Calculated properties

1. Co on the Al site at the coincidence interface between RuAl(110) and Ta-terminated TaN(0001) in the WC structure, one solute atom per 1.51 nm², matched at 6:10 surface cells, rotated by 24.7°, TaN strained by 1.6% and -0.5%: DFT (PBEsol) (remark: not checked against measurements; an idealized interface, with no sites tried inside the TaN) solute segregation energy to the energetically preferred site from a substitutional site in bulk RuAl (negative if bound) -0.60 eV